Calculated properties

PBEsol on HSE06 geometries predicts that N_O-Vac_In in bixbyite In₂O₃ in Ia-3, cubic (charge 0, spin 1, on the In site with 6 O at a mean 2.19 Å, about C1 symmetry, nucleus: In with 5 O at 2.12 to 2.16 Å, 3.42 Å from the atom with the most spin) (remark: the isotropic part lacks core polarization) has a Fermi contact hyperfine parameter a of ¹¹⁵In of 48.1 MHz and a ¹¹⁵In dipolar hyperfine coupling T (A∥ = A_iso + 2T) of 4.04 MHz.